Calculated properties

1. intermetallic HfPd9Bi2 (space group P4/mmm), neutral Hf self-interstitial, supercell size: 24 atoms: PBEsol density of states within about 0.4 eV of the Fermi energy 0.504 states/eV per atom
2. NbN (space group P-62m), neutral N vacancy, 36-atom cell: mBEEF density of states within about 0.4 eV of the Fermi energy 0.236 states/eV per atom
3. intermetallic Ti2Sn (space group P63/mmc), Lu-on-Ti substitution (11-fold site), 8.33% Lu doping: HSE06 (remark: doubtful: the average over energy may be far from the value at the Fermi level itself, and can even change the other way) density of states within about 0.4 eV of the Fermi energy 0.512 states/eV per atom
4. Ca4Pd3Ag (space group Pmm2): LDA density of states within about 0.4 eV of the Fermi energy 0.365 states/eV per atom
5. titanium iridium silicide (TiIrSi) (space group Pnma), neutral Ti-site vacancy, supercell size: 24 atoms: r2SCAN (remark: doubtful: the average over energy may be far from the value at the Fermi level itself, and can even change the other way) density of states within about 0.4 eV of the Fermi energy 0.559 states/eV per atom
6. Pd4La2As3P (space group P-4m2): HISS density of states within about 0.4 eV of the Fermi energy 0.263 states/eV per atom
7. titanium cobalt silicide (TiCoSi) (space group P-62m), In-on-Ti substitution, 1 in every 9 substituted: rMS-RPBEl (remark: doubtful: the average over energy may be far from the value at the Fermi level itself, and can even change the other way) density of states within about 0.4 eV of the Fermi energy 0.660 states/eV per atom
8. intermetallic CuGa5 (space group I4/mcm), Ni-on-Cu substitution, 1 in every 4 substituted: LDA density of states within about 0.4 eV of the Fermi energy 0.277 states/eV per atom
9. niobium oxide (NbO) (space group Pm-3m): LDA density of states within about 0.4 eV of the Fermi energy 0.419 states/eV per atom
10. intermetallic WRh3 (space group P63/mmc), Ti-on-W substitution, 1 in every 6 substituted: LDA density of states within about 0.4 eV of the Fermi energy 0.681 states/eV per atom
11. scandium tin antimonide (Sc5Sn2Sb) (space group I4/mcm), neutral Sc-site vacancy (11-fold site), supercell size: 32 atoms: AM05 (remark: doubtful: the average over energy may be far from the value at the Fermi level itself, and can even change the other way) density of states within about 0.4 eV of the Fermi energy 1.129 states/eV per atom
12. hafnium niobium titanium carbide (Hf3NbTi2C6) (space group C2/m): HSE06 density of states within about 0.4 eV of the Fermi energy 0.141 states/eV per atom
13. calcium tin bismuth oxide (Ca2SnBiO6) (space group R3), neutral interstitial H, supercell size: 30 atoms: r2SCAN density of states within about 0.4 eV of the Fermi energy 0.061 states/eV per atom
14. hafnium vanadium tin antimonide (Hf10VSnSb4) (space group C2), P-on-Sb substitution, 1 in every 8 substituted: r2SCAN density of states within about 0.4 eV of the Fermi energy 0.721 states/eV per atom
15. intermetallic ZrTiNi4Al2 (space group P4/mmm): r2SCAN density of states within about 0.4 eV of the Fermi energy 0.697 states/eV per atom
16. intermetallic RhAl5 (space group I4/mcm), Cd-on-Al substitution (2-fold site), 1 in every 20 substituted: HSE06 density of states within about 0.4 eV of the Fermi energy 0.292 states/eV per atom